First-principles data

| crystal | space group | theory | remark | formation energy [eV per atom] | experimental value |
|---|---|---|---|---|---|
| La<sub>8</sub>P<sub>4</sub>SeS<sub>2</sub> | C2/m, monoclinic | PET-OMat-S (machine-learned potential) | - | -1.73 | - |
| intermetallic SrMgPtGa<sub>2</sub> | Imm2, orthorhombic | MACE-MPA-0 (machine-learned potential) | - | -0.65 | - |
| TaMoRu5Co | I4mm | BEEF-vdW | doubtful: it includes the strain energy of another functional's geometry | -0.08 | - |
| HfZrS<sub>2</sub>Te<sub>2</sub> | C2/m, monoclinic | HSE06+D3(BJ) | doubtful: it includes the strain energy of another functional's geometry | -1.39 | - |
| intermetallic BaCa<sub>2</sub>Zn<sub>11</sub> | Immm, orthorhombic | DFT (PBEsol) | - | -0.22 | - |
| CaYAuSn | F-43m | WC | doubtful: it includes the strain energy of another functional's geometry | -0.80 | - |
| ThNpO2Se2 | Imma | DFT (r2SCAN) | doubtful: it includes the strain energy of another functional's geometry | -3.00 | - |
| scandium selenide Sc<sub>2</sub>Se | Pnma, orthorhombic | vdW-DF3-opt1 | doubtful: it includes the strain energy of another functional's geometry | -1.10 | - |
| beryllium zinc selenide BeZnSe<sub>2</sub> | Pmc2<sub>1</sub>, orthorhombic | MACE-MPA-0 (machine-learned potential) | - | -0.74 | - |
| BiSb<sub>3</sub>Se<sub>4</sub>Cl<sub>4</sub> | Cm, monoclinic | MACE-MPA-0+D3(BJ) (machine-learned potential) | - | -0.67 | - |
| Ga5AlAs4Sb2 | Pmm2 | rev-vdW-DF2 | doubtful: it includes the strain energy of another functional's geometry | -0.23 | - |
| silver telluride Ag<sub>3</sub>Te | I4/mmm, tetragonal | hybrid DFT (HSE06) | doubtful: it includes the strain energy of another functional's geometry | -0.04 | - |
| Ag<sub>2</sub>Zn<sub>2</sub>TeO<sub>6</sub> | C2/m, monoclinic | r2SCAN+D3(BJ) | - | -1.06 | - |
| NaCuF<sub>3</sub> (sodium copper trifluoride) | Pnma, orthorhombic | SOGGA | doubtful: it includes the strain energy of another functional's geometry | -1.96 | - |
| HfTiN2Se | C2/m | r2SCAN-L | doubtful: it includes the strain energy of another functional's geometry | -1.64 | - |
| La<sub>2</sub>TeS<sub>2</sub> | Fddd, orthorhombic | DFT (PBEsol) | - | -1.91 | - |
| intermetallic Ta<sub>2</sub>Ti<sub>3</sub>WRu<sub>6</sub> | Immm, orthorhombic | DFT (r2SCAN) | - | -0.50 | - |
| In<sub>7</sub>As<sub>4</sub>Sb<sub>3</sub> | R3, rhombohedral | DFT-LDA | doubtful: it includes the strain energy of another functional's geometry | -0.14 | - |
| HfTiZr2Ni2Si6 | Cm | hybrid DFT (HSE06) | doubtful: it includes the strain energy of another functional's geometry | -0.47 | - |
| Ni<sub>3</sub>Al (trinickel aluminide) | Pmmn, orthorhombic | PET-OMat-S (machine-learned potential) | - | -0.40 | Ni3Al (Cu3Au type, Pm-3m): formation enthalpy = -37.6 kcal/mol |
| Zn<sub>4</sub>P<sub>2</sub>BrCl | I-4, tetragonal | DFT (PBEsol) | - | -0.49 | - |
| MnRe5Cd2Ge4 | Cmmm | MACE-MPA-0 (machine-learned potential) | not the ground state | 0.36 | - |
| AgHg<sub>2</sub>InSeS<sub>3</sub> | Cm, monoclinic | PET-MAD-S 1.6 (machine-learned potential) | - | -0.40 | - |
| intermetallic Pt<sub>2</sub>Pd<sub>3</sub>Zn<sub>2</sub> | C2/m, monoclinic | DFT (r2SCAN) | - | -0.37 | - |
| Mo<sub>3</sub>Ge<sub>2</sub>Si<sub>4</sub> | I4/mmm, tetragonal | DFT (PBEsol) | - | -0.47 | - |
| intermetallic Hf<sub>2</sub>WGa<sub>3</sub> | R-3m, rhombohedral | DFT-LDA | doubtful: it includes the strain energy of another functional's geometry | -0.34 | - |
| intermetallic Sr<sub>4</sub>MgIn<sub>3</sub> | R-3m, rhombohedral | DFT (r2SCAN) | - | -0.44 | - |
| U4B3C5 | Pmm2 | optB86b-vdW | doubtful: it includes the strain energy of another functional's geometry | -0.45 | - |
| Zr4TiAl3 | Fmmm | MACE-MPA-0 (machine-learned potential) | - | -0.34 | - |
| CdS (cadmium(II) sulfide) | P4<sub>2</sub>/mnm, tetragonal | DFT-LDA | doubtful: it includes the strain energy of another functional's geometry | -0.62 | CdS (ZnS type): formation enthalpy = -162 kJ/mol |
| sodium lithium rhodium sulfide Na<sub>2</sub>LiRh<sub>3</sub>S<sub>6</sub> | R-3, rhombohedral | r2SCAN+rVV10 | doubtful: it includes the strain energy of another functional's geometry | -0.99 | - |
| barium zirconium tantalum oxide Ba<sub>4</sub>ZrTa<sub>3</sub>O<sub>12</sub> | R-3m, rhombohedral | hybrid DFT (HSE06) | doubtful: it includes the strain energy of another functional's geometry | -2.99 | - |